Crystal, System, Functional, av. Ge–F bond distance [Å], Mean Ge–OH bond distance [Å], Number of solute–H···OH₂ hydrogen bonds to the outer waters, H-bond count with outer waters (solute as acceptor)
[GeF₃(OH)₂]- (solvent: water), "trigonal bipyramid, spin singlet", B3LYP-D4/C-PCM with 12 explicit outer waters, 1.836, 1.777, 2, 5